Within DD-PBE0 on HSE06 geometries, Ta on Hf's site next to Zr on Hf's site in HfO2 (Pca21) (charge -1, spin 1, about C1 symmetry, nucleus: Hf with 7 O at 2.05 to 2.22 Å, 3.46 Å from the atom with the most spin) (remark: the electron may be partly the host's own) is found to have a site spin magnetisation (Voronoi-cell integration) of 0.012 electrons.
Within r2SCAN on HSE06 geometries, the Y–F complex (Y_{Zr}–F_{O}) in baddeleyite (ZrO2) (charge -1, spin 1/2, on the O site with 3 Zr at a mean 2.09 Å, about C1 symmetry, nucleus: Zr with 6 O at 2.09 to 2.30 Å and 1 F at 2.18 Å, with the most spin) is found to have a site spin magnetisation (Voronoi-cell integration) of 0.296 electrons.
The vacancy–Bi complex (V_{Si}–Bi_{Si}) in diamond cubic Si (No. 227) (charge 0, spin 1/2, about Cs symmetry, nucleus: Si with 4 Si at 2.36 Å, 3.84 Å from the atom with the most spin, mean of 2 alike) was studied in DFT-HSE06 (remark: the ground state is unsure; may be spin-contaminated), where its site spin magnetisation (Voronoi-cell integration) equals 0.033 electrons, its local s-channel spin population (PAW-sphere projection) equals 0.003 electrons, its p-projected spin magnetization within the atom's PAW sphere equals 0.012 electrons and its atomic d spin population ρd (PAW sphere) equals 0.001 electrons.
The Hf–Hf complex (Hf_{La}–Hf_{La}) in hexagonal La2O3 (charge +1, spin 1/2, about C1 symmetry, nucleus: Hf with 5 O at 2.02 to 2.12 Å, part of the defect and with the most spin) was studied in r2SCAN on HSE06 geometries (remark: this charge is never the stable one), where its site spin magnetisation (Voronoi-cell integration) equals 0.119 electrons.
Cl on C's site next to P on Si's site in 4H-SiC (P63mc) (4H polytype, charge -1, spin 1/2, on the hexagonal site of C and the quasi-cubic site of Si, about C1 symmetry, nucleus: Si with 3 C at 1.83 to 1.84 Å and 1 Cl at 2.41 Å, with the most spin) was studied in r2SCAN on HSE06 geometries, where its site spin magnetisation (Voronoi-cell integration) equals 0.297 electrons.